Calculated properties

La2Pd4Pt2Al (C2/m) by hybrid DFT (HSE06) => electronic DOS in a window of about ±0.2 eV centered on the Fermi energy 0.274 states/eV per atom
hexagonal RuNbTi2N4 (P-6m2, hexagonal) by hybrid DFT (HSE06) => electronic DOS in a window of about ±0.2 eV centered on the Fermi energy 0.349 states/eV per atom
tetragonal Zn3Au2Ni3 (P-4m2, tetragonal), +0.75% uniaxial deformation along [001] by DFT (r2SCAN) => electronic DOS in a window of about ±0.2 eV centered on the Fermi energy 0.382 states/eV per atom, E(ε) − E(0) 0.233 meV atom⁻¹, uniaxial stress (+ tensile, − compressive) 0.682 GPa
orthorhombic ordered W1.5Mo0.5Si (Fmm2, orthorhombic), +2% uniaxial deformation along [100] by BEEF-vdW => electronic DOS in a window of about ±0.2 eV centered on the Fermi energy 0.650 states/eV per atom, E(ε) − E(0) 5.532 meV atom⁻¹, uniaxial stress (+ tensile, − compressive) 5.931 GPa
trigonal NbHf2S3Te3 (P3m1, trigonal) by HSE12 => electronic DOS in a window of about ±0.2 eV centered on the Fermi energy 0.310 states/eV per atom
niobium disulfide (NbS2), nanosheet, uniaxial strain εyy = +1%, y in-plane and ⊥ shortest lattice vector by WC => electronic DOS in a window of about ±0.2 eV centered on the Fermi energy 0.626 states/eV per atom, E(ε) − E(0) 0.889 meV atom⁻¹, in-plane uniaxial stress (+ tensile, − compressive) 0.877 N/m
La2Ni3MnGa4 (P-4m2) by MS-B86bl => electronic DOS in a window of about ±0.2 eV centered on the Fermi energy 0.775 states/eV per atom, spin polarization near the Fermi level 9.18 %, largest local spin magnetic moment μ_spin 3.648 Bohr magnetons
tetragonal Al3Co3W2 (P4mm, tetragonal), in the Ti2Co3Al3 lattice by DFT (r2SCAN) => electronic DOS in a window of about ±0.2 eV centered on the Fermi energy 0.768 states/eV per atom
Pd3S (Cmcm), +3% uniaxial strain along [100] by r2SCAN+SOC => electronic DOS in a window of about ±0.2 eV centered on the Fermi energy 0.374 states/eV per atom
tetragonal RhTi2 (I4/mmm, tetragonal) by DFT (r2SCAN) => electronic DOS in a window of about ±0.2 eV centered on the Fermi energy 0.422 states/eV per atom, Fermi-surface average of vF 4.429 10⁵ m/s
Ba2PtNiS6 (Fm-3m), at 2 GPa by TM => electronic DOS in a window of about ±0.2 eV centered on the Fermi energy 1.030 states/eV per atom
tetragonal IrCa2O4 (I4/mmm, tetragonal) by OFR2 => electronic DOS in a window of about ±0.2 eV centered on the Fermi energy 0.508 states/eV per atom
tetragonal ordered BaIn2.5Al1.5 (P-4m2, tetragonal), -1.5% (001) biaxial strain by DFT (PBEsol) (remark: doubtful) => electronic DOS in a window of about ±0.2 eV centered on the Fermi energy 0.259 states/eV per atom
ReMoS2Se2 (R3m) by vdW-DF-cx => electronic DOS in a window of about ±0.2 eV centered on the Fermi energy 0.664 states/eV per atom
monoclinic BiGaNa (C2/m, monoclinic), +3.6% [100]/[010] shear strain by DFT (r2SCAN) => electronic DOS in a window of about ±0.2 eV centered on the Fermi energy 0.069 states/eV per atom, E(ε) − E(0) 0.595 meV atom⁻¹
orthorhombic NiRu5W2 (Amm2, orthorhombic), -2% (001) biaxial strain by HSEsol => electronic DOS in a window of about ±0.2 eV centered on the Fermi energy 0.400 states/eV per atom